Calculated properties

[PBE+D3(BJ)] NaLi2F3 [Immm] (remark: doubtful: it includes the strain energy of another functional's geometry): heat of formation = -2.95 eV/atom
[PBEsol] Ta3WNbC5 [Imm2]: theoretical density = 13.49 g/cm^3, mean nearest-neighbor separation = 2.204 Å, a = 3.128 Å, lattice parameter b = 4.419 Å, cell length c = 15.66 Å, mean bond length between the Nb site and its 6 nearest neighbours = 2.225 Å
[PBE] InAlO3 [R32]: elastic stiffness coefficient c33 = 285.1 GPa, elastic stiffness coefficient c44 = 75.57 GPa, isotropic Poisson ratio (VRH) = 0.304, longitudinal sound velocity vl (polycrystalline) = 7.200 km s⁻¹, polycrystalline shear wave velocity = 3.823 km s⁻¹, Debye temperature ΘD from the average sound velocity = 573.4 K
[r²SCAN+D3(BJ)] Al4PN3 [P-43m]: volume = 12.4 A^3/atom
[r2SCAN] tetragonal lead(II) titanate: heat of formation = -2.58 eV/atom; vs measured: formation enthalpy -1195 kJ/mol, or -2.4765 eV/atom (298 K)
[PBE] NaCr4Bi12 [Immm]: heat of formation = 0.18 eV/atom
[PBEsol] Tl2Cu2SnS4 [Ibam], biaxial ε∥ = +1.2%, (100) plane: distance from S to its farthest first-shell neighbor = 2.469 Å, εzz (z normal to the (100) plane) = -1.352 %
[GFN1-xTB (tight binding)] WMo3S8 [Pmm2] (remark: doubtful: it relaxed to a cell whose proportions differ from the given one's by over 8%): B0 = 56 GPa
[PBE] Pb5STe4 [I4/mmm], biaxial ε∥ = -0.75%, (001) plane: εzz (z normal to the (001) plane) = 0.119 %
[RPBE] GeSi2N4 [P21/m] (remark: doubtful: it includes the strain energy of another functional's geometry): heat of formation = -0.57 eV/atom
[PBEsol] Pb2FeNbO6 [P4/mmm], (001) in-plane biaxial strain of +1.6%, no out-of-plane cell relaxation: net magnetic moment μ = 0.37 Bohr magnetons per atom
[PET-OMAD-S (machine-learned potential)] Pb6SnS7 [R-3]: volume = 25.4 A^3/atom
[PBEsol] Ba2RuSnO6 [P4/mmm]: heat of formation = -2.06 eV/atom
[r2SCAN] MoWO6 [P4/mmm]: Voigt–Reuss–Hill shear modulus = 130.4 GPa, Hill-averaged Young's modulus = 331.9 GPa, elastic stiffness coefficient c11 = 411.6 GPa, elastic stiffness coefficient c12 = 267.4 GPa, elastic stiffness coefficient c13 = 50.13 GPa
[BLYP+D3(BJ)] Ga3Al2N5 [R3m], (0001) in-plane biaxial strain of +1.5%, no out-of-plane cell relaxation: CBM effective mass = 0.22 m_e
[HSE06] MgSnSb2 [R3m]: calculated energy gap = 0.00 eV